Computed values

[RPBE ΔSCF on r2SCAN+rVV10 geometries] Ir(111) surface with a 1/4 ML (2×2) oxygen overlayer in fcc hollow sites, Cl atom (bonded to 2 Ir of the surface) of reacted SiMeCl3 (split into CH3Cl2Si (on Ir and O) and Cl (on Ir)), surface concentration Γ = 0.98 nm⁻² (remark: not checked against measurements; other products may be lower): core-level Cl 2p3/2 binding-energy shift (relative to Cl bonded to Si in gaseous SiMeCl3, after adding the adsorbate-free surface's work function) = -2.53 eV